According to rigid-ion Morse (force field), Ca₃ZnO₄ (#65) (-0.8% [001] uniaxial strain) has a ΔE vs. the undeformed cell of 0.337 meV atom⁻¹ and a longitudinal stress in uniaxial tension (+) or compression (−) of -1.067 GPa. According to PET-OMAD-S (machine-learned potential), In₃Ga₂P₄Sb (#160) ((0001) plane strained biaxially by +1.6%) has a ΔE vs. the undeformed cell of 4.669 meV atom⁻¹ and an average in-plane stress (tensile positive) of 1.833 GPa.